First-principles data

crystal	space group	system	method	remark	result
Al2Fe9In	P-3m1, no. 164	-	PBEsol	-	density of states within about 0.4 eV of the Fermi level 0.701 states/eV per atom; spin polarisation near the Fermi level -30.78 %; largest spin moment on one atom 2.380 μB
delta3-molybdenum mononitride	-	under 20 GPa	SOGGA	-	density of states within about 0.4 eV of the Fermi level 0.385 states/eV per atom
GaIn3Mg12Zn2	P-6, no. 174	+3% biaxial strain parallel to (10-10), zero out-of-plane strain	r2SCAN	-	density of states within about 0.4 eV of the Fermi level 0.376 states/eV per atom; energy relative to the unstrained cell 12.20 meV/atom; mean in-plane stress, positive in tension 2.783 GPa
SnPtS2Te2	Imm2	-	PBEsol	-	density of states within about 0.4 eV of the Fermi level 0.284 states/eV per atom
YBa2Au3O6	P4/mmm	-	mBEEF	-	density of states within about 0.4 eV of the Fermi level 0.082 states/eV per atom
AgCoRh6	P4/mmm, no. 123	-	r2SCAN	not the ground state	density of states within about 0.4 eV of the Fermi level 1.305 states/eV per atom; spin polarisation near the Fermi level -4.42 %; largest spin moment on one atom 2.260 μB
HfMg4Sc6Zr	I4/mmm, no. 139	-1% (001) biaxial strain	rev-vdW-DF2	-	density of states within about 0.4 eV of the Fermi level 1.116 states/eV per atom
Ba7N2Sc3	I4/mmm, no. 139	-	r2SCAN	-	density of states within about 0.4 eV of the Fermi level 1.501 states/eV per atom